DFT results

When the 1L MoS₂–Zr₀.₈B₀.₂O₁.₆₃N₀.₁₈ interface is calculated with r²SCAN with hybrid band edges (remark: a learned potential made the glass; this method failed its lab check), the electron tunneling barrier is 1.737 eV and the hole tunneling barrier is 1.161 eV.
We ran r²SCAN with hybrid band edges on amorphous Hf0.9Si0.1O2 on Ge (remark: a learned potential made the glass; this method failed its lab check) and found that its electron tunneling barrier is 2.826 eV and its hole tunneling barrier is 3.035 eV.